First-principles data

DFT (r2SCAN) gives Li on the Ga site (Li_{Ga}) in wurtzite gallium(III) nitride in P63mc (net spin 3 μB at charge +1 and 2 μB at charge 0) (remark: the same atoms are lower as another defect; the spin is unsure; the carrier changes its orbital on the way; one charge would lose its carrier to a band; from an extrapolated curve; such barriers missed their lab check, and real ones can be far lower) a Marcus-theory energy barrier to hole capture, initial charge 0 of 0.12 eV. HISS gives Hg on the Hf site (Hg_{Hf}) in monoclinic hafnium dioxide (net spin 1 μB at charge -1 and 0 μB at charge -2) (remark: the carrier changes its orbital on the way; the host also self-traps holes; such barriers missed their lab check, and real ones can be far lower) a Marcus-theory energy barrier to hole capture, initial charge -2 of 0.16 eV. hybrid DFT (HSE06) gives interstitial Y in diamond cubic Si in Fd-3m (net spin 1 μB at charge +2 and 2 μB at charge +1) (remark: the spin is unsure; such barriers missed their lab check, and real ones can be far lower) a Marcus-theory energy barrier to electron capture, initial charge +2 of 0.87 eV and a Marcus-theory energy barrier to hole capture, initial charge +1 of 1.20 eV. hybrid DFT (HSE06) predicts that Hg on the Si site (Hg_{Si}) in 4H-carborundum (on the hexagonal site of Si, net spin 2 μB at charge 0 and 1 μB at charge -1) (remark: the carrier changes its orbital on the way; such barriers missed their lab check, and real ones can be far lower) has a Marcus-theory energy barrier to hole capture, initial charge -1 of 0.53 eV.